DFT results

compound & space group & system & theory & result \\
\hline
hexagonal AgCuAl2O4 & P-6m2 & -1.2% biaxial strain parallel to (0001) & r²SCAN & strain-induced change in total energy 3.709 meV atom⁻¹; mean in-plane stress (negative in compression) -4.862 GPa \\
monoclinic CdHg3O4 & Pm & +2% biaxial (010) strain at constant perpendicular cell length & r2SCAN+D3(BJ) & strain-induced change in total energy 7.376 meV atom⁻¹; mean in-plane stress (negative in compression) 3.576 GPa \\
tetragonal BeZnGe2As4 & I-4 & +1% [110] uniaxial strain & r²SCAN & strain-induced change in total energy 0.828 meV atom⁻¹; longitudinal stress in uniaxial tension (+) or compression (−) 1.246 GPa \\
orthorhombic gallium monoxide (GaO) & Imm2 & -1% [010] uniaxial strain & PBEsol & strain-induced change in total energy 0.444 meV atom⁻¹; longitudinal stress in uniaxial tension (+) or compression (−) -0.927 GPa \\
MgZn2O3 & I4/mmm & +2.25% biaxial strain in the (001) plane, other dimensions held & rigid-ion Morse (force field) & strain-induced change in total energy 11.19 meV atom⁻¹; mean in-plane stress (negative in compression) 8.024 GPa \\
monoclinic Mg2NiN2 & C2/m & +3% biaxial strain parallel to (001) & HSE06 & strain-induced change in total energy 15.97 meV atom⁻¹; mean in-plane stress (negative in compression) 6.700 GPa \\
galena (lead sulfide) & - & -1.5% [110] uniaxial strain & r2SCAN+rVV10 & strain-induced change in total energy 1.200 meV atom⁻¹; longitudinal stress in uniaxial tension (+) or compression (−) -0.971 GPa \\
wurtzite SiGe & - & +2.4% biaxial (0001) strain at constant perpendicular cell length & PBEsol & strain-induced change in total energy 15.15 meV atom⁻¹; mean in-plane stress (negative in compression) 4.521 GPa \\
wurtzite silicon carbide & - & shear strain of +1.2% between the [11-20] and [1-100] directions & PET-OMAD-S (machine-learned potential) & strain-induced change in total energy 0.856 meV atom⁻¹; shear component of the stress tensor 2.234 GPa \\
BaSr3O4 & Pm-3m & -2% biaxial strain in the (001) plane & SevenNet-0 (machine-learned potential) & strain-induced change in total energy 7.532 meV atom⁻¹; mean in-plane stress (negative in compression) -3.347 GPa \\
orthorhombic Cu2SiS3 & Cmc2_1 & +0.75% biaxial strain parallel to (010) & PET-OMat-S (machine-learned potential) & strain-induced change in total energy 0.877 meV atom⁻¹; mean in-plane stress (negative in compression) 1.044 GPa \\
cubic LiZrPtGa & F-43m & +3% biaxial strain parallel to (001) & PET-MAD-S 1.6 (machine-learned potential) & strain-induced change in total energy 8.741 meV atom⁻¹; mean in-plane stress (negative in compression) 3.193 GPa \\
rhombohedral B5P3Sb2 & R3m & +3% biaxial strain parallel to (0001) & SevenNet-0+D3(BJ) (machine-learned potential) & strain-induced change in total energy 20.26 meV atom⁻¹; mean in-plane stress (negative in compression) 7.634 GPa \\
Cs3K2AuSb2 & R-3m & -1.2% biaxial strain in the (0001) plane & PET-OMAD-S (machine-learned potential) & strain-induced change in total energy 1.468 meV atom⁻¹; mean in-plane stress (negative in compression) -0.511 GPa \\
hexagonal Zn4InGaO7 & P6_3/mmc & +2.4% biaxial (0001) strain at constant perpendicular cell length & PBEsol & strain-induced change in total energy 14.26 meV atom⁻¹; mean in-plane stress (negative in compression) 7.639 GPa \\
monoclinic Sc2AlGaN4 & C2/m & -1.2% biaxial strain parallel to (001) & r²SCAN & strain-induced change in total energy 3.820 meV atom⁻¹; mean in-plane stress (negative in compression) -5.209 GPa \\